First-principles data

With HSE06-D3(BJ)//r2SCAN+rVV10 with a ωB97M-V cluster correction, we obtain for the etch step (*O)3TiF + HF(g) + H2O(g) → (*O)2TiF2···*OH + H2O(g) (HF adding across the Ti-O back bond, with H2O as the proton's relay; Ti in place of the reacting Si atom) on hydroxylated (101) face of α-cristobalite (SiO2) bearing 4.9 Q³ silanols per nm² (simulation cell of 1.63 nm²) (remark: r2SCAN+rVV10 missed its lab check on barriers) a ΔETS vs. isolated reactants of -1.18 eV and an E(TS) − E(adsorbed products) of 0.18 eV.
Calculations on the gas-phase dissociative ionization e⁻ + 4-NCC6H4NH2 → C7H5N2⁺ (SMILES N#Cc1ccc([NH])cc1) + H + 2 e⁻ (parent molecule: 4-aminobenzonitrile) with B2GP-PLYP-D3(BJ)//ωB97X-D3(BJ) (remark: this method's mean absolute error is over its lab check's limit) yield a thermodynamic energy threshold E_thr at 0 K of 12.42 eV.
With LAK + defect scattering theory, we obtain for Hf_{Sc} in Al3Sc (space group Pm-3m) (remark: not checked against measurements) a specific residual resistivity (dilute limit) of 1.24 μΩ cm per at.%.
Calculations on the band of the bend of SiH bonded to two Si (the higher in wavenumber of 2 such; one mode per cell) at the reacting site after the step H* + H* → H2(g) (with both atoms from the first of two neighbouring top atoms that aren't dimerised (SiH-H and SiH-H); each site atom also has an outer H) on H-capped (001) face of silicon with 2×1 periodicity (in-plane cell area of 2.4 nm²) with GGA-PBEsol (remark: not checked against measurements; the product may have lower forms) yield an out-of-plane IR intensity per cell of 0.0 km/mol.
With transition-state theory on optB88-vdW//r2SCAN+rVV10, we obtain for trimethylaluminium adsorbed on a full inhibitor layer of butanethiol (bound by BuSH → C4H9S* + ½ H2; 5.7 per nm²), less one molecule per cell, on bare Ru(0001) slab (1.57 nm² slab cell, gas phase at 10 Pa) (remark: not checked against measurements; with estimated vibrations) a log10(equilibrium coverage) of the molecularly adsorbed species at 250 °C, as a fraction of sites and with reactions neglected of -7.2.
Calculations on dissociative electron capture by gaseous MoCl5(SH) to give MoCl4(SH)⁻ and atomic chlorine with ωB97M-V//ωB97X-D3(BJ) (remark: not checked against measurements; far from the other functionals) yield a thermodynamic energy threshold E_thr at 0 K of -3.34 eV.
With ωB97M-V//ωB97X-D3(BJ), we obtain for gaseous Rh(allyl)⁺ (cation of: (allyl)rhodium) a multiplicity of the most stable spin state of 2.
Calculations on tetragonal (P42/nmc) Hf0.5Zr0.5O2 (clamped to the polar phase's (001) plane at -2% biaxial strain, in its own lowest orientation, one quasi-random Hf16Zr16O64 cell) with r2SCAN+rVV10 (remark: this method missed its lab check) yield an energy relative to the polar orthorhombic Pca2_1 film of 46.1 meV per formula unit.
With HSE06 on r2SCAN geometries, we obtain for crystalline GaAs (F-43m) containing 6.25 Se_As impurities per hundred As sites (1.4×10²¹ cm⁻³) (periodically doped with neutral impurities, r2SCAN cell parameters from before doping, excluding SOC) (remark: not checked against measurements) a rigid-band EF − E_CBM of the pure host at equal electron concentration of 0.851 eV and a DOS(EF) of the pristine host under equivalent rigid-band electron doping of 7.5e+21 per eV per cm³.
With RPBE + a Boltzmann size-effect model, we obtain for Heusler Pd2ScAl (orientation-averaged, single crystal, diffuse surface scattering (p = 0)) (remark: not checked against measurements; its bulk resistivity comes from a calculation that missed its lab check; the lattice has imaginary phonons at 295 K in one or more functionals) a 295 K resistivity of a square nanowire, 5 nm × 5 nm cross-section of 42.6 μΩ cm, a 295 K resistivity of a square nanowire, 10 nm × 10 nm cross-section of 31.6 μΩ cm, a 295 K resistivity of a square nanowire, 20 nm × 20 nm cross-section of 26.3 μΩ cm and a 295 K resistivity of a square nanowire, 50 nm × 50 nm cross-section of 23.3 μΩ cm.
With r2SCAN with a full core hole, we obtain for an O atom (neighbours Ga at 1.94 Å (which has 5 O), Zn at 1.97 Å (4 O), Zn at 2.09 Å (4 O), In at 2.16 Å (5 O)) in low-density a-InGaZnO4 (ρ = 5.24 g/cm³) (quenched structure 1, no defects, broadening of 1 eV, energy axis shifted so the ZnO peak matches experiment) (remark: not checked against measurements; a learned potential made the glass) an oxygen K-edge photoabsorption cross section at peak 1 of 3 of 1.17 Mb, a σ_peak (O K-edge, 2nd of 3 peaks) of 0.67 Mb and an O K-edge absorption cross section at the 3rd of 3 peaks of 0.91 Mb.
With DFT-LDA, we obtain for BaTiO3 perovskite with 1 Ti on Ba sites and 1 barium vacancy per 8 f.u. (most stable configuration found, stress-free, Pm symmetry, pseudocubic setting (a ≤ b ≤ c)) (remark: not checked against measurements) a unit cell parameter a of 3.836 Å, a cell parameter along the b axis of 3.847 Å, a cell parameter along the c axis of 4.185 Å, a V/Z of 61.74 Å³, a mean angle subtended at a shared anion by adjacent octahedral cations of 163.2 ° and a largest departure of a unit-cell angle from 90° of 1.5 °.
With transition-state theory on rev-vdW-DF2//r2SCAN+rVV10, we obtain for HfCl4 adsorbed on a full inhibitor layer of butyltrihydroxysilane (bound by Si(nBu)(OH)3 → SiC4H11O3* + ½ H2; 5.4 per nm²) on bare W(110) (1.48 nm² cell, gas at 10 Pa) (remark: not checked against measurements; with estimated vibrations) a log10(equilibrium coverage) of the molecularly adsorbed species at 250 °C, as a fraction of sites and with reactions neglected of -10.1.
With r2SCAN+rVV10, we obtain for Pca2₁ ZrO2 with 12.5% Sc on cation sites and 6.25% F on anion sites (at zero stress, single quasirandom Zr28Sc4O60F4 supercell without domain walls, tensor axes: 1 long axis, 3 along P (P = 0 in fluorite)) (remark: not checked against measurements) an elastic constant C11 of 365 GPa, an elastic constant C22 of 371 GPa, an elastic constant C33 of 368 GPa, an elastic constant C23 of 123 GPa, an elastic constant C13 of 104 GPa and an elastic constant C12 of 140 GPa.
Calculations on MoO2Cl2 adsorbed on a full inhibitor layer of hexafluoroacetylacetone (enol) (bound by Hhfac → C5HO2F6* + ½ H2; 2.8 per nm²) on clean TiN(100) (A = 1.78 nm² per cell) with r2SCAN+rVV10 (remark: its electronic state is in doubt) yield a minimum O(molecule)–H(inhibitor) distance of 2.19 Å, a precursor Mo height above the top non-hydrogen atom of the undisturbed layer of 1.3 Å and a net molecular charge in the adsorbed state (Bader partitioning) of -0.07 e.
With r²SCAN, we obtain for an O atom (bonded to 1 In and 2 Ga; 3.20 Å from the defect) at an O vacancy (charge 0; the missing O was bonded to 2 In and 1 Ga; nearest metals Ga at 1.6 Å, In at 2.0 Å, In at 2.6 Å, In at 2.9 Å and In at 3.7 Å) in amorphous In-Ga mixed oxide with a molar In-to-Ga ratio of 3:1 (remark: such values missed their lab check; a learned potential made the glass) a ¹⁷O quadrupolar coupling constant C_Q of 3.98 MHz and an EFG asymmetry parameter η of 0.64.
With ωB97X-D3(BJ), we obtain for gaseous SeBr(NH2)⁻ (doublet, in loosely held pieces, anion of: amidobromoselenium) a stockholder (Hirshfeld) charge on Se of -0.18 e, a stockholder (Hirshfeld) charge on Br of -0.81 e, a Hirshfeld spin on Se of 0.66 and a Hirshfeld spin on Br of 0.00.
With r²SCAN, we obtain for R3c LiTaO3 with a 180° domain wall on (11-20) (Y wall, (0001) biaxial strain ε = +1%) a domain wall width 2ξ from a tanh fit of 2.9 Å.
With transition-state theory on RPBE//r2SCAN+rVV10, we obtain for the reaction In(CH3)3(g) + H* → In(CH3)2* + CH4(g) (exchange with a surface group; the molecule's C atom bonds to the surface group's H atom, and the rest of the molecule stays on the surface) at a surface N atom on H-covered AlN(000-1) (H on three top atoms in four, 1.00 nm² cell) (remark: not checked against measurements) a base-10 logarithm of the per-site rate (s⁻¹, per free site) of barrier crossing from the gas at 1 Torr and 1100 °C of -2.7, a base-10 logarithm of the per-site rate (s⁻¹, per free site) of barrier crossing from the gas at 1 Torr and 1350 °C of -2.1, a base-10 logarithm of the per-site rate (s⁻¹, per free site) of barrier crossing from the gas at 1 Torr and 1600 °C of -1.7 and a log10 of the rate coefficient in s⁻¹ for crossing the barrier out of the adsorbed state at 1100 °C of 9.6.
Calculations on an ordered monolayer of the thiol C6H6S (R-SH → RS* + H*, R = phenyl, H* on a surface anion) on alpha-phase Al2O3 with a clean exposed (0001) plane (Γ = 5.11 molecules nm⁻², 2/cell) with r2SCAN+rVV10 on rev-vdW-DF2 geometries (remark: this kind of calculation missed its lab check; such changes were mostly too negative) yield a WF shift vs. uncoated substrate (flat-band vacuum-level step) of 0.60 eV.
With HSE, we obtain for Vac_{O} in monoclinic HfO2 (charge +1, spin 1/2, on the O site with 3 Hf at a mean 2.08 Å, about C1 symmetry, nucleus: O with 4 Hf at 2.11 to 2.31 Å, 4.41 Å from the atom with the most spin) a p-orbital spin population in the atom's PAW sphere of 0.016 electrons.
Calculations on [Sn(H2O)5]²⁺ + C6H5N3 = [Sn(C6H5N3)(H2O)3]²⁺ + 2 H2O (aqueous) (ligand, in any protonation state: benzotriazole) with PBE0-D3(BJ)/SMD//B3LYP-D4 with no outer waters (remark: the same calculation in ωB97M-V/SMD missed its lab check; the method's mean absolute error on like measurements is 8.8 log units) yield a log10 K_assoc at T = 25 °C of 0.3.
With r2SCAN+rVV10, we obtain for rs-GaN with 41.7 cation% Y (0 GPa, Ga28Y20N48 quasirandom supercell, single configuration) an ECN(Ga) of 4.2, a mean bond distance of Ga to its bonded neighbours of 2.055 Å, an ECN(Y) of 5.5, a mean bond distance of Y to its bonded neighbours of 2.360 Å, an ECN(N) of 4.2 and a mean bond distance of N to its bonded neighbours of 2.144 Å.
Calculations on an adsorbed Ti atom on the Si termination of C54 TiSi2(111) (top atoms shifted to the lowest form found in the cut's own cell, with a the shortest axis and c the longest) with r²SCAN (remark: this method missed its lab check on pure metals' adatoms; a lower path may exist; the path runs obliquely to this direction) yield a migration barrier parallel to [-110] of 1.59 eV, a sum of formation and migration energies for diffusion along [-110], stoichiometric composition at 300 °C of 2.31 eV, a hopping barrier across [-110] of 1.59 eV and a diffusion activation energy Q = E_f + Em across [-110], stoichiometric crystal at 300 °C of 2.31 eV.
With a collision-limit estimate on CCSD(T)//PBE0-D3(BJ), we obtain for the gas-phase reaction [ZnMe(SMe)]2 → 2 ZnMe(SMe) (remark: not checked against measurements) an upper limit of log10 k∞ (k∞ in s⁻¹) at 200 °C of 7.3, an upper limit of log10 k∞ (k∞ in s⁻¹) at 300 °C of 9.4 and an upper limit of log10 k∞ (k∞ in s⁻¹) at 400 °C of 10.8.
With ωB97X-D3(BJ), we obtain for gaseous AlH3(NHMe2) (name: (dimethylamine)trihydridoaluminium) a vibrational zero-point energy of 3.182 eV.
Calculations on a free-standing (100) slab of monoclinic (P21/c) ZrO2 with 6 cation layers (2 O per face in a 28 Å² surface unit cell, each replaced with 2 F) with HSE06 on r2SCAN+rVV10 geometries (remark: not checked against measurements; the k-mesh can miss a band edge) yield an average bulk-based EA of the two surfaces of 3.23 eV.
Calculations on polar orthorhombic (Pca21) Hf0.5Zr0.5O2 with Ce on 6.25% of the cation sites (clamped to the polar phase's (111) plane at -3% biaxial strain, in its own lowest orientation, one quasi-random Hf15Zr15Ce2O64 cell) with r²SCAN (remark: not checked against measurements) yield a shortest pseudocubic lattice parameter of 5.043 Å, an intermediate pseudocubic lattice constant of 5.065 Å and a longest pseudocubic axis of 5.210 Å.
Calculations on an isolated pair of neutral P and Cl atoms (lowest electronic state found, classical scattering by the repulsive part of the potential, by centre-of-mass energy) with scalar-relativistic LDA (remark: not checked against measurements) yield a momentum-transport cross section for collisions at 100 eV of 3.19 Å², a momentum-transport cross section for collisions at 300 eV of 1.75 Å², a momentum-transport cross section for collisions at 1000 eV of 0.767 Å² and a momentum-transport cross section for collisions at 3000 eV of 0.324 Å².
Calculations on N_{O} in monoclinic Ga2O3 (threefold-coordinated O site with two tetrahedral Ga neighbors, neutral charge state, 1 unpaired electron, defect concentration 1 × 10²⁰ cm⁻³, directionally averaged) with PBEsol (partly with r2SCAN force constants) + T-matrix and Boltzmann transport (remark: the same calculation in r2SCAN missed its lab check; leaves out scattering by the defect's spin or reorientation) yield a 200 K lattice thermal conductivity of 27.4 W/(m·K), a 400 K lattice thermal conductivity of 11.9 W/(m·K) and a 600 K lattice thermal conductivity of 7.72 W/(m·K).
Calculations on Bi adatom on free-standing graphene with a 21.8° tilt grain boundary of pentagon-heptagon pairs with RPBE on r2SCAN+rVV10 geometries (remark: not checked against measurements; assumes that the spin changes freely) yield an out-of-plane migration barrier through the layer from the landing site of 9.66 eV.
With RPBE//rev-vdW-DF2, we obtain for adsorbed CH3N(CH)CH2 on Cu(111) (remark: the same calculation in rev-vdW-DF2 missed its lab check) an E_f [CH4(g)/NH3(g)/H2(g) reference] of 5.57 eV.